Computed values

crystal & space group & functional & remark & electron band mass [m₀] \\
\hline
SnPb$_2$SSe$_2$ & P-3m1 & r2SCAN & doubtful: the gap is so narrow that the bands may be inverted & 0.12 \\